Computed values

r²SCAN on r²SCAN+rVV10 geometries predicts that a surface Ir atom (bonded to 9 Ir, and to Hf of the adsorbate; level with the adsorbate-free surface's top heavy atom; one of 3 alike) beside reacted HfI4 (split into HfI3 (on Ir) and I (on Ir)) on clean (111) surface of iridium (coverage 0.98 × 10¹⁴ cm⁻²) (remark: other products may be lower) has a ground-state partial charge on Ir from Bader analysis of -0.30 e, a Bader charge of Ir with the core hole (hole charge included) of -0.43 e and a spread of initial-state Ir 4f7/2 binding-energy shifts over like sites (maximum minus minimum) of 0.08 eV.